DFT results

| crystal | space group | case | functional | remark | result |
|---|---|---|---|---|---|
| amorphous oxide with a metal composition of In:Ga:Zn = 1:4:1 | - | In atom (neighbours O at 2.09, 2.17, 2.21, 2.31 and 2.32 Å; H at 1.86 Å; nearest metal Ga at 2.91 Å; 1.86 Å from the defect) at interstitial H (charge -1; as H on metal; nearest metals In at 1.9 Å, In at 2.0 Å, Zn at 2.8 Å, In at 2.9 Å and Ga at 3.2 Å) | HSE06 on r2SCAN geometries | such values missed their lab check, which had only other elements; a learned potential made the glass; usually not the lowest form at this charge; the sign means little, as η is near 1 | ¹¹⁵In NMR quadrupolar coupling parameter C_Q -212 MHz; η (EFG) 0.95 |
| a-InGaZnO₄ (low density, 5.53 g/cc) | - | O atom (of a hydroxyl; neighbours Zn at 2.12 Å (which has 4 O), In at 2.17 Å (5 O), In at 2.21 Å (6 O); H at 0.986 Å; 0.99 Å from the defect) at interstitial H (charge +1; as a hydroxyl; nearest metals In at 2.5 Å, Zn at 2.6 Å, In at 2.6 Å, Zn at 2.7 Å and Ga at 2.9 Å) | LAK ΔSCF on r2SCAN geometries | a learned potential made the glass; includes a lasting rearrangement of the glass; without the cell's charged background, about 0.2 eV higher per unit of positive charge | EB(O 1s) − ⟨EB(O 1s, defect-free film)⟩ 1.55 eV |
| asymmetric 52.2° grain boundary (3 -4 0)/(2 -11 10) (Σ75) in fcc Ir | - | - | RPBE | not checked against measurements | grain-boundary energy γGB 1.67 J/m^2 |
| CCHCHCO(ads) on Ru(0001) | - | - | r2SCAN+rVV10//rev-vdW-DF2 | the same calculation in rev-vdW-DF2 missed its lab check | E_form (ref. CH₄(g), H₂O(g), H₂(g)) 4.04 eV |
| CH3C(CH3)NCCH adsorbed on Co/Si-terminated CoSi(100) | - | - | rev-vdW-DF2 | this method missed its lab check on binding energies | Gibbs free energy change on adsorption (harmonic) at 200 °C and 10 Pa -1.08 eV; Gibbs free energy change on adsorption (harmonic) at 300 °C and 10 Pa -0.76 eV; Gibbs free energy change on adsorption (harmonic) at 400 °C and 10 Pa -0.45 eV |
| gaseous FeOBr | - | name: bromooxoiron | ωB97M-V//ωB97X-D3(BJ) | spin-contaminated | Br 4p weight in the hole orbital created by vertical ionization 89 %; Fe 3d weight in the hole orbital created by vertical ionization 7 %; RMS radius of the orbital vacated by vertical ionization 1.5 angstrom |
| single Pd adatom on monolayer MoS₂ | - | unreacted with the surface | r2SCAN+rVV10 | this method missed its lab check | energy released on adsorbing a free atom from vacuum (positive if exothermic) 2.64 eV |
| Al-terminated CsCl-type NiAl(100) roughened by 0.75 monolayer of its own atoms on random lattice sites | - | mean of 2 samples, 131 Å² surface cell | DFT (r2SCAN) | not checked against measurements | share of surface-reflected electrons that conserve k∥ 0.26; fraction of electrons reflected into a different band 0.16 |
| wurtzite aluminum nitride | No. 186 | vacancy on the Al sublattice adjacent to an O atom occupying a N lattice site (V_Al–O_N), charge -1, spin 1/2, about C1 symmetry, nucleus: Al with 4 N at 1.87 to 1.90 Å, 1.87 Å from the atom with the most spin | DD-PBE0 on HSE06 geometries | the isotropic part lacks core polarization | ²⁷Al isotropic hyperfine coupling constant -28.2 MHz; ²⁷Al dipolar hyperfine coupling b (A∥ = a_iso + 2b) 0.99 MHz |
| Co substituting for Si at the coincidence interface of B20 CoSi(001) with two sheets of graphene | - | one antisite atom per 0.77 nm², matched at 4:15 surface cells, rotated by 15°, graphene strained by 0.8% and -3% | rev-vdW-DF2 | the same calculation in r2SCAN missed its lab check; an idealized interface, with no sites tried inside the graphene; the interface was relaxed in a higher electronic state | per-antisite change in the ideal work of separation (Rice–Wang), CoSi fracture surface, negative if embrittling -0.11 eV |
| reaction Si2H6* → SiH3SiH2* + H* on Si-terminated tetragonal MoSi2(112) precovered with 4.0 N(CH3)2 per nm² | - | 1.24 nm² cell | rev-vdW-DF2 | the barrier may be too high, as the path starts above the reactants' lowest state; the saddle is mainly another motion than the bond's breaking | d(Si–H) at the transition state for the bond being cleaved 1.53 angstrom; absolute value of the transition-state imaginary frequency, frozen slab 109 cm⁻¹; net QTAIM charge on the adsorbate in the transition state -0.05 e; ΔZPE‡ (forward) 0.00 eV |
| borophosphosilicate glass with three B and two P to 14 Si (modelled as Si28B6P4O75) | - | one Kr atom, at one cell's bottleneck, in a ring of 5 Si, 1 B, 1 P and 7 O atoms, centred 2.05 Å from the nearest atom of the undisturbed glass, closest contact Kr to O 2.66 Å | r2SCAN on r2SCAN+rVV10 geometries | not checked against measurements; the glass is a bond-switching model | bottleneck energy of the easiest permeation path through the glass, relative to the permeant in vacuum 1.83 eV; bottleneck energy of the easiest diffusion path through the glass, relative to the most stable site 1.71 eV |
| MgZn2-type BaMg₂ | - | r2SCAN structure | PBEsol + Boltzmann transport with a constant mean free path | not checked against measurements | transverse Lorentz-force magnetoresistance Δρ/ρ (mean over three axes, B × MFP = 100 T nm) 3.6 %; transverse Lorentz-force magnetoresistance Δρ/ρ (mean over three axes, B × MFP = 1000 T nm) 83 %; three-axis-averaged longitudinal orbital magnetoresistance at Bλ = 100 T·nm 1.5 %; three-axis-averaged longitudinal orbital magnetoresistance at Bλ = 1000 T·nm 20 % |
| wurtzite Al0.75Sc0.25N with Ga on 16.7% of the cation sites | - | stress-free, one quasi-random Al28Sc12Ga8N48 cell | DFT-PBEsol | - | piezoelectrically stiffened longitudinal sound velocity along the c axis 8.52 km s⁻¹ |
| ZB indium phosphide | - | As atom occupying an In lattice site (As_In), neutral, 1e20 defects/cm³ | PBEsol (partly with r2SCAN force constants) + T-matrix and Boltzmann transport | the same calculation in r2SCAN missed its lab check; from a small supercell, whose images affect the defect strongly | average inverse relaxation time for phonon-defect scattering at 0.5 THz 0.66 ns⁻¹; average inverse relaxation time for phonon-defect scattering at 1 THz 24 ns⁻¹; average inverse relaxation time for phonon-defect scattering at 1.5 THz 110 ns⁻¹; average inverse relaxation time for phonon-defect scattering at 2 THz 51 ns⁻¹; average inverse relaxation time for phonon-defect scattering at 3 THz 16 ns⁻¹ |
| lone silver adatom on suspended monolayer 1H-MoSe₂ with one oxygen dopant replacing an Se atom of the upper face | - | where it lands from above | r2SCAN+rVV10 | - | Bader charge on the Ag atom 0.29 e; atomic moment of silver by Hirshfeld analysis 0.44 μ_B; net spin magnetization 1 μ_B; shortest Ag–O interatomic distance 2.42 angstrom; shortest Ag–Se interatomic distance 2.89 angstrom |
| the aqueous cleavage of the Si-Si bond of Si(SiH3)F2-SiH3 (a cluster model of silicon) by H3PO4 | - | 3 further explicit waters, etchant at 1 mol/L, associative path | ωB97M-V/C-PCM//B3LYP-D4 | this method missed its lab check | largest free energy barrier at 25 °C measured from the reactants or any preceding minimum 103.1 kJ mol⁻¹; per-bond log10 TST rate (rate in s⁻¹) for 1 M etchant at T = 25 °C -5.3 |
| deprotonation of aqueous [In(C₂H₃N₃)(H₂O)₅]³⁺ to give [In(C₂H₃N₃)(OH)(H₂O)₄]²⁺ and H⁺ | - | ligand, in any protonation state: 1,2,4-triazole | ωB97M-V/SMD//B3LYP-D4 with no outer waters and a literature proton hydration energy | this method missed its lab check; the method's mean absolute error on like measurements is 4.1 log units | −log Ka at 25 °C -1.8; standard Gibbs free energy change for the reaction at 25 °C -10.5 kJ mol⁻¹ |
| zero-bias (short-circuit) wurtzite AlN(0001) capacitor with two MoO₂-terminated SrMoO₃(001) contacts | - | 8 cation planes thick, cubic perovskite SrMoO3 strained to fit the film, single domain | r2SCAN+rVV10 | not checked against measurements; an electrode reconstructed; an interface reacted; sensitive to spin | mid-film electric displacement 128.0 μC/cm² |
| beta-Ga2O3 | C2/m | Hg on Ga's site, in its lowest form at each charge | DD-r2SCAN | not checked against measurements | Ω_rel for q = +1 with EF at the valence-band maximum 9.2 Å3; charge-state +1 relaxation volume, Fermi level pinned to the conduction band edge 16.3 Å3 |
| amorphous TiO₂ with 4.1 OH/nm² | - | reaction O-[C3H9Si]* + Ti(NMe2)4 → O-Ti(NMe2)3* + [C3H9Si]NMe2 (Ti(NMe2)4 = tetrakis(dimethylamido)titanium) at a full inhibitor layer of (dimethylamino)trimethylsilane (bound by SiMe3(NMe2) + H* → SiC3H9* + C2H7N; 3.4 per nm²), 1.46 nm² cell | HSE06-D3(BJ)//r2SCAN+rVV10 | not checked against measurements; one patch of a glass that a learned potential made; the separated products may be too high | overall reaction energy, separated reactants to separated products -0.50 eV |
| TiAlN2 | I41/amd | H trapped at a vacancy of Al, H next to 1 N, one Ti atom moved from its own site to a site of Al | r2SCAN+rVV10 on rescaled r2SCAN geometries | not checked against measurements; the lone vacancy reconstructs, with one Ti atom moved from its own site to a site of Al | Eb of interstitial H to the vacancy (no ZPE, Eb > 0 for attraction) 2.17 eV; vacancy trap binding energy for the hydrogen interstitial (attraction positive, r2SCAN ZPVE included) 2.15 eV |
| bare W(110) | - | pyrrole adsorbed, 1.13 nm² cell, gas at 10 Pa | transition-state theory on r2SCAN+rVV10 | - | log10(equilibrium coverage) of the molecularly adsorbed species at 250 °C, as a fraction of sites and with reactions neglected 0.0 |
| reaction [Ga(H₂O)₆]³⁺ + C₃H₃N₂⁻ ⇌ [Ga(C₃H₄N₂)(OH)(H₂O)₄]²⁺ + H₂O in aqueous solution | - | ligand, in any protonation state: imidazole | ωB97M-V/SMD//B3LYP-D4 with 12 explicit outer waters | this method missed its lab check; the method's mean absolute error on like measurements is 1.8 log units | log10 of the complex formation constant at 25 °C 18.0; standard Gibbs free energy change for the reaction at 25 °C -103.0 kJ mol⁻¹ |